Calculated properties

When the reaction IrCl3* + H* → IrCl2* + HCl* on Si-terminated IrSi(011) (axes b < a < c) precovered with 12.7 H per nm² (1.57 nm² cell) is calculated with rev-vdW-DF2 (remark: the layer rearranges into a higher form than its reference, and a lower one may exist; a lower path may have been missed), the Ir-Cl separation at the saddle point for the dissociating bond is 3.40 angstrom, the length of the forming Cl-H bond in the transition state is 1.50 angstrom, the rigid-slab imaginary frequency at the first-order saddle point, given as a positive number is 367 cm⁻¹, the total net Bader charge of the adsorbed species in the TS geometry is -1.24 e and the zero-point energy contribution to the forward activation barrier is -0.12 eV.